Calculated properties

Task: estimate the ωB97M-V/SMD//B3LYP-D4 with 12 explicit outer waters plus a DLPNO-CCSD(T) correction found without them result for the complexation equilibrium [Zn(HO2)(H2O)5]⁺ + HO2⁻ ⇄ [Zn(HO2)2(H2O)3] + 2 H2O in water (ligand, in any protonation state: peroxide) (remark: the same calculation in ωB97M-V/SMD missed its lab check; the method's mean absolute error on like measurements is 2.3 log units).
Answer: log K for binding at 25 °C 4.0

Task: estimate the PBE0-D3(BJ)//ωB97X-D3(BJ) result for the gas-phase reaction e + OsO3 → OsO2 + O⁺ + 2e (remark: not checked against measurements).
Answer: reaction threshold energy from thermochemistry at 0 K 19.83 eV

Q: What does B2GP-PLYP-D3(BJ)//ωB97X-D3(BJ) give for the gas-phase dissociation MoCl2(NH2) → MoCl(NH2) + Cl (remark: not checked against measurements)?
A: The dissociation energy at 0 K is 4.23 eV.

Q: What does PW6B95-D3(BJ)//ωB97X-D3(BJ) give for the product complex (PC) for the ligand exchange Rh(CH2CHCH2)3(g) + AlCl3(g) → Rh(CH2CHCH2)2Cl(g) + Al(CH2CHCH2)Cl2(g) (spin singlet) (remark: not checked against measurements)?
A: The enthalpy relative to the separated reactants at 298 K is -102.4 kJ mol⁻¹.

Task: estimate the r²SCAN+rVV10 result for the reaction Al-O + NH3 → Al-NH2 + H-O of one molecule with one Al-O bond in glassy Al2O3 (one typical site with d(Al–O) = 1.91 Å, CN(attacked Al) = 5 O, CN(leaving O) = 4 Al, ∠Al–O–Al = 91°, 92° and 156° to this bond) (remark: barely checked against measurements; a learned potential made the glass; other bonds change too; probably about 0.2 eV too low, to judge by coupled cluster on molecules; the search is unsure in glasses with a metal; includes the molecule's move from another atom, where it may react more easily; the attacked bond doesn't fully break; the starting state may be no true minimum).
Answer: energy barrier relative to the most stable pre-reaction complex at the bond 1.64 eV

Task: estimate the r2SCAN meta-GGA result for zb-AlN:In with In on 41.7% of cation sites (fully relaxed Al28In20N48 supercell, one special quasi-random structure) (remark: the same calculation in HSE06 missed its lab check).
Answer: calculated VBM–CBM gap (counting any defect levels) 1.91 eV

Task: estimate the r2SCAN meta-GGA result for an N vacancy near the interface of SiO2 on Si3N4 (5.0 Å into the amorphous Si3N4 from interface 2, at a site bonded to 3 Si) (remark: one site in one model; a metastable level in HSE06; the glass itself may hold the carrier; the same calculation in HSE06 missed its lab check).
Answer: ε(0/-1) − E_VBM, a-Si3N4 0.31 eV

Task: estimate the ωB97X-D3(BJ) result for gaseous TiF2⁺ (doublet, cation of: titanium difluoride).
Answer: center-to-ligand Ti-F separation 1.721 Å and bond angle ∠(F–Ti–F) 133 °